Calculated properties

Within MACE-MPA-0+D3(BJ) (machine-learned potential), a neutral N-site vacancy (VN) in BaCeN2 in P6_3/mmc, No. 194 (supercell size: 32 atoms, reference: pure elements) is found to have an E_form of 2.2 eV.
Within r2SCAN+SOC, a neutral Mg-site vacancy (VMg) in Mg2WPd9 in P4/mmm, No. 123 (supercell size: 48 atoms, reference: pure elements) (remark: doubtful: it includes the strain energy of another functional's geometry) is found to have an E_form of 3.3 eV.
A neutral Ag-site vacancy (VAg) in Ba4AgZn3 in Pmm2, No. 25 (supercell size: 32 atoms, reference: pure elements) was studied in r²SCAN, where its E_form equals 0.9 eV.
Within GGA-PBEsol, a neutral Hg vacancy (site 4 of 5) in Be2Hg5Te7 in Cm (42-atom cell, from the pure elements) is found to have an E_form of 0.9 eV.